Formula & Symmetry & Case & Functional & Remark & Result \\
\hline
Fe4PdNi5 & Pmmm & - & EAM (force field) & - & compression modulus 142 GPa \\
VSn3S4Te4 & P3m1 & Sb substituting for S (site 4 of 4), 1 in 12 & r²SCAN+D3(BJ) & doubtful: it includes the strain energy of another functional's geometry & substitution energy 2.3 eV \\
Ca2Al2O5 & Ima2 & Pd substituting for Al (4-fold site), 1 in 8 & r²SCAN & - & calculated maximum gap around the Fermi energy 2.873 eV; calculated HOMO-LUMO gap 0.449 eV \\
AlPSiS & - & V_Si⁰ center in a sheet, 48 atoms per supercell & GAM & doubtful & electron affinity χ 5.5 eV \\